r²SCAN+rVV10 predicts that P2S in C222_1, #20 has a magnetic moment per atom of 0.00 μB per atom.
DFT (PBE) predicts that tetragonal LiYO2 has a magnetic moment per atom of 0.00 μB per atom.
r2SCAN meta-GGA predicts that Fe2MnGa in P4/mmm has a magnetic moment per atom of 2.04 μB per atom.
HSE06 hybrid DFT predicts that sodium beryllium phosphide (NaBeP) in C2/m, #12 has a magnetic moment per atom of 0.00 μB per atom.